Calculated properties

| Formula | Case | Functional | Remark | ΔE_vac (adsorbate-covered minus adsorbate-free surface) [eV] |
|---|---|---|---|---|
| F/a-SiO2 at 4.1 F atoms nm⁻² | intact adsorbed BuPO3H2, surface concentration Γ = 0.69 nm⁻² | r2SCAN on r2SCAN+rVV10 geometries | one small patch, and a learned potential made the glass; the surface is metastable, as it has a lower form | -0.80 |